{"compound": "monoclinic ScZn12", "space_group": "C2/m, #12", "method": "DFT (PBEsol)", "lattice constant a [Å]": 10.02, "lattice constant b [Å]": 8.635, "lattice constant c [Å]": 5.075}
{"compound": "cubic rubidium trifluorocadmate", "system": "potassium atom occupying a rubidium lattice site, substituted fraction x = 1/8", "method": "r2SCAN meta-GGA", "lattice constant a [Å]": 4.425, "mean distance from the doped site to its 12 nearest neighbours [Å]": 3.107, "change in volume per atom [%]": -0.255}
{"compound": "Ag11CuSn4", "space_group": "Pmm2", "system": "Ge substituting for Sn (site 1 of 4), 12.5% Ge", "method": "DFT (PBE)", "lattice constant a [Å]": 4.817, "lattice constant b [Å]": 5.987, "lattice constant c [Å]": 10.46, "mean distance from the doped site to its 12 nearest neighbours [Å]": 2.962, "change in volume per atom [%]": -0.991}
{"compound": "trigonal MgCd2ZnO4", "space_group": "P3m1, #156", "method": "DFT (PBEsol)", "lattice constant a [Å]": 3.396, "lattice constant c [Å]": 11.21}
{"compound": "tetragonal SrPbTi2O6", "space_group": "I4mm, #107", "system": "gallium atom occupying a lead lattice site, substituted fraction x = 1/4", "method": "DFT (PBE)", "lattice constant a [Å]": 5.417, "lattice constant c [Å]": 9.282, "mean distance from the doped site to its 8 nearest neighbours [Å]": 2.571, "change in volume per atom [%]": 5.888}
{"compound": "trigonal ordered Mg0.5Zn0.5O", "space_group": "P3m1, #156", "system": "gallium atom occupying a zinc lattice site (site 1 of 2), substituted fraction x = 1/8", "method": "DFT (PBE)", "lattice constant a [Å]": 3.301, "lattice constant c [Å]": 10.50, "mean distance from the doped site to its 4 nearest neighbours [Å]": 1.920, "change in volume per atom [%]": 0.835}
{"compound": "monoclinic In2GeSiO7", "space_group": "Cm, #8", "system": "fluorine atom occupying an oxygen lattice site (site 5 of 5), substituted fraction x = 1/21", "method": "DFT (PBEsol)", "lattice constant a [Å]": 6.674, "lattice constant b [Å]": 8.852, "lattice constant c [Å]": 4.861, "mean distance from the doped site to its nearest neighbour [Å]": 1.683, "change in volume per atom [%]": 2.413}
{"compound": "MoN2", "space_group": "P63/mmc", "system": "Ta substituting for Mo, 1 in 8", "method": "DFT (PBEsol)", "lattice constant a [Å]": 2.900, "lattice constant c [Å]": 7.724, "mean distance from the doped site to its 6 nearest neighbours [Å]": 2.102, "change in volume per atom [%]": 1.122}